First-principles data

1. SiGe5N8 (space group Pm), +1.5% shear strain between [010] and [001]: PBE CBM effective mass 0.27 m_e
2. ZrVCSn (space group Pmm2): PET-MAD-S 1.6 (machine-learned potential) min. optical phonon freq. at Γ (imag. as negative) -82.17 cm⁻¹
3. Br2ClCsPb (space group P4/mmm), biaxially strained by +1% in the (110) plane: LDA cell volume per atom 37.3 Å^3/atom
4. RhRu3 (space group P-6m2): r2SCAN Debye temperature from elastic wave velocities 524.6 K
5. PTa (space group P-6m2), biaxially strained by -1.2% in the (0001) plane: PET-OMat-S (machine-learned potential) min. optical phonon freq. at Γ (imag. as negative) 343.0 cm⁻¹
6. CuLaMn (space group Imma): PBE (remark: not the ground state) E_form 0.11 eV per atom
7. SbInSeTe2 (space group R3m): PBE+D3(BJ) volumetric mass density 6.530 g/cm3, average distance from each atom to its closest neighbor 2.931 Å, a 4.183 Å, lattice constant c 28.73 Å, mean bond length between the In site and its 6 nearest neighbours 2.913 Å
8. rock-salt CTa: PBEsol DOS within ~0.2 eV of E_F 0.309 states/eV per atom, Fermi-surface average of v_F 9.763 10⁵ m/s, Voigt–Reuss–Hill shear modulus 227.1 GPa, Hill-averaged Young's modulus 558.9 GPa, second-order elastic constant C11 771.2 GPa, second-order elastic constant C12 132.5 GPa [expt.: shear modulus 221 GPa, Young's modulus 560 GPa, C11 550 GPa (B1, single crystal, neutron data), C12 150 GPa (B1, single crystal, neutron data)]
9. Dy3Fe6Si2 (space group Im-3m): PBE E_form -0.34 eV per atom
10. Ge2Si5Sn3 (space group Cm), +3% biaxial strain in (001), no Poisson relaxation: PBEsol strain energy E_s 19.51 meV/atom, mean in-plane stress (negative in compression) 4.102 GPa
11. C7Ge5 (space group Cm), pressurized to 6 GPa: r2SCAN cell volume per atom 11.6 Å^3/atom
12. perovskite CdCsF3, biaxially strained by +2% in the (111) plane: PBE strain energy E_s 3.669 meV/atom, mean in-plane stress (negative in compression) 1.583 GPa
13. GaInN3Sc (space group P3m1), biaxially strained by -1.6% in the (10-10) plane: HSE06 calculated minimum direct band gap 3.110 eV
14. In5AlP6 (space group Pm), -0.5% biaxial strain in the (001) plane: SevenNet-0 (machine-learned potential) cell volume per atom 25.3 Å^3/atom
15. N2NbTa (space group P-6m2), pressurized to 6 GPa: LDA calculated energy band gap 0.00 eV
16. CGe3O8 (space group Cmmm), same cell size and shape as Si3CO8: PBEsol average distance from each atom to its closest neighbor 1.681 Å, mean bond length between the Ge site and its 6 nearest neighbours 1.814 Å